Cd₂TlLiTe₄ in I4̄2m
functional: DFT (r2SCAN)
r2SCAN high-frequency relative permittivity: 8.22

GaIn₂N₃ in Cc
functional: DFT (r2SCAN)
r2SCAN high-frequency relative permittivity: 8.05

PbSr₃Se₄ in Cmcm
functional: DFT (r2SCAN)
r2SCAN high-frequency relative permittivity: 7.29

beta-GaS in P63/mmc
functional: DFT (r2SCAN)
r2SCAN high-frequency relative permittivity: 5.97
experiment: electronic permittivity = 6.7 (hexagonal, in the basal plane)

SrBa₂H₄Cl₂ in I4/mmm
functional: DFT (r2SCAN)
r2SCAN high-frequency relative permittivity: 3.40